β-ZrF4(100) plus one ZrF4 formula unit, reaction Zr(THF)* + 4 F* → ZrF4(THF)(g) at the added Zr atom (originally bonded to 6 F), surface unit cell of 1.54 nm²; HSE06-D3(BJ)//r²SCAN+rVV10 (remark: not checked against measurements); energy cost of releasing the etch product from the surface into the gas phase 2.17 eV
cristobalite-like GeSe2 (No. 122), substitutional tellurium impurity at the selenium site (TeSe); r²SCAN+rVV10 with HSE06 band edges (remark: may be too deep); ε(0/2−) − E_v 2.03 eV; E_c − ε(0/2−) 0.35 eV
the aqueous oxidation of the Si-C bond of Si(OH)2F-CH3 (a cluster model of a low-k organosilicate) by peracetic acid, 3 further explicit waters, etchant at 1 mol/L, multistep oxidation; ωB97M-V/C-PCM//B3LYP-D4 (remark: this method missed its lab check; B3LYP-D4 and ωB97M-V disagree, so the saddle may be misplaced; probably too high, as this functional overestimates saddles with a long O-O bond); largest free energy barrier at 25 °C measured from the reactants or any preceding minimum 160.0 kJ mol⁻¹; common logarithm of the transition-state theory (TST) rate per bond per second in 1 molar etchant at 25 °C -15.2
I-covered Ir(100) at a coverage of 6.8 I atoms/nm², starting from the clean surface, surface unit cell of 1.18 nm²; r²SCAN+rVV10; number of broken back bonds per cell 0
pristine Ag(111), ordered monolayer of the alkyne C8H6 (R-C≡CH → RCC* + ½ H2, R = phenyl), areal density 3.47 nm⁻², 1-molecule supercell; optB88-vdW on rev-vdW-DF2 geometries (remark: this kind of calculation missed its lab check; such changes were mostly too negative; noisy by about 0.05 eV); work function change upon coating -1.16 eV
IrSi (Pnma), free-standing 1.66 nm thick (101) film, 24 atomic layers, both faces Ir-terminated and cut 0.21 Å above the next Si layer; RPBE on rescaled r²SCAN geometries (remark: this method missed its lab check on elements' work functions); work function 4.51 eV
Sn-for-Ti substitution at the (113) twin boundary of C54-TiSi2, solute density 1.4 per nm², axis labels chosen so that a < b < c; PBEsol + Landauer transport (remark: the same calculation in r2SCAN missed its lab check on pure metals' clean boundaries; may not be converged); impurity-induced excess boundary resistance (resistance × area) 0.42 fΩ m²; RA product 2.08 fΩ m²; mean reflection coefficient for electrons 55.5 %; G/A (Landauer) 0.2670 ×10¹⁵ S/m²
reaction Zr(N(CH3)2)2* → Zr(CH3NCH2)(N(CH3)2)* + H* on Al-terminated D023-ZrAl3(110); rev-vdW-DF2 (remark: the barrier may be too low, as DFT didn't follow the whole path); d(C–H) at the transition state for the bond being cleaved 1.63 angstrom; transition-state imaginary-mode wavenumber with immobile slab atoms, sign dropped 950 cm^-1; net Bader charge of the adsorbate at the transition state -0.75 e; ZPE correction to E_a,fwd -0.15 eV
Ta(110) clean surface, reaction WCl4* → WCl3* + Cl* (further dissociation; following WCl5 → WCl4* + Cl*; the grafted W is bonded to four Ta of the surface), surface cell area 1.23 nm²; rev-vdW-DF2//r²SCAN+rVV10 (remark: not checked against measurements; the starting surface has a lower form); energy barrier 0.00 eV
H/ZrN(100) with 7.2 H atoms nm⁻² adsorbed on the originally clean surface, reaction 1/2 H2(g) → H(surface), surface unit cell of 0.84 nm²; r²SCAN+rVV10 (remark: not checked against measurements; a rebuilt layer, which a real surface needn't reach); average reaction energy from zero to this coverage -0.13 eV; mean energy of reaction for raising the coverage from 4.8 per nm² to this value -0.10 eV
aqueous cleavage of the Si-P bond of SiH2(OH)-PH2 (a cluster model of phosphorus-doped silicon) by water (helped by H3PO4), 3 added explicit waters, c(etchant) = 1 mol/L, along the associative path; LC-ωPBE-D3(BJ)/SMD//B3LYP-D4 (remark: this method missed its lab check); largest free energy barrier at 25 °C measured from the reactants or any preceding minimum 65.6 kJ mol⁻¹; common logarithm of the transition-state theory (TST) rate per bond per second in 1 molar etchant at 25 °C 1.3
hafnon (HfSiO4), substitutional phosphorus impurity at the silicon site adjacent to an oxygen monovacancy (PSi–VO), charge 0, spin 1/2, about Cs symmetry, nucleus: Si with 4 O at 1.62 to 1.63 Å, 3.59 Å from the atom with the most spin; r²SCAN on HSE06 geometries (remark: this charge is never the stable one); local spin population from Voronoi analysis 0.009 electrons
freestanding GeO2 thin film with (110) surfaces and 4 cation layers derived from the orthorhombic α-PbO2-type structure (Pbcn), 3 adsorbed H2O per face per 33 Å² surface unit cell, indices based on a 4.3 × 5.3 × 4.8 Å unit cell; r²SCAN+rVV10 (remark: the same calculation in HSE06 missed its lab check; some molecules are loosely bound and turn easily; sensitive to the arrangement of H; the k-mesh can miss a band edge); ionisation potential from the bulk valence band maximum averaged over the two faces 7.88 eV
amorphous indium-zinc oxide (1:2 In:Zn), Zn atom (bonded to 4 O; 2.45 Å from the defect) at interstitial H (charge -1; as a hydroxyl; nearest metals Zn at 2.5 Å, Zn at 2.6 Å, Zn at 2.6 Å, In at 2.7 Å and In at 2.7 Å); LAK on r²SCAN geometries (remark: such values missed their lab check; a learned potential made the glass; it may ionize in a larger cell; metals trap two of the electrons, and in HSE06 such forms are almost never as stable as charge +1; includes a lasting rearrangement of the glass); ⁶⁷Zn quadrupolar coupling constant C_Q 20.1 MHz
fluorinated wurtzite ZnO (10-10) surface with an F coverage of 11.9 nm⁻², ligand transfer F* + SiF3Cl → Cl* + SiF4, which hands Cl to a top Zn atom (originally bonded to 4 F and 1 O), surface unit cell of 1.34 nm²; r²SCAN+rVV10 (remark: other bonds change too; the product has a lower form; the surface is metastable, as it has a lower form); equilibrium length of the newly formed Cl-Zn bond in the optimized product structure 2.31 angstrom
amorphous indium-gallium oxide (1:2 In:Ga), O atom (bonded to 2 In and 2 Ga; 3.02 Å from the defect) at interstitial H (charge -1; as H on metal; nearest metals In at 1.9 Å, In at 2.0 Å, Ga at 3.2 Å, Ga at 3.2 Å and In at 3.5 Å); r²SCAN (remark: not checked against measurements; a learned potential made the glass; usually not the lowest form at this charge; includes a lasting rearrangement of the glass; without the cell's charged background, about 0.2 eV higher per unit of positive charge; with the core hole its sign may differ); initial-state chemical shift of the O 1s binding energy from its mean in the defect-free film -0.22 eV; change in the atom's initial-state O 1s binding energy on introducing the defect 0.13 eV